{"compound": "cubic InAs (100)/zinc-blende ZnTe (100) interface, fit 2", "method": "r2SCAN+rVV10 with dielectric-dependent hybrid r2SCAN band edges", "valence-band offset (InAs minus ZnTe) [eV]": -0.03}
{"compound": "Cmcm Sr2Ta2O7(010) on Fm-3m CaS(100)", "method": "r2SCAN+rVV10 with HSE06 band edges", "valence-band offset (Sr2Ta2O7 minus CaS) [eV]": -1.71, "conduction-band offset (Sr2Ta2O7 minus CaS) [eV]": -0.75}
{"compound": "SiO2 (001) [I-42d]/trigonal Hf2N2S (01-11) interface", "method": "r2SCAN+rVV10 with HSE06 band edges", "valence-band offset (SiO2 minus Hf2N2S) [eV]": -3.61, "conduction-band offset (SiO2 minus Hf2N2S) [eV]": 2.47}
{"compound": "tetragonal ZnGeP2 (100)/tetragonal ZnGeAs2 (100) interface, fit 3", "method": "r2SCAN+rVV10 with HSE06 band edges", "remark": "not checked against measurements", "valence-band offset (ZnGeP2 minus ZnGeAs2) [eV]": -0.50, "conduction-band offset (ZnGeP2 minus ZnGeAs2) [eV]": 0.35}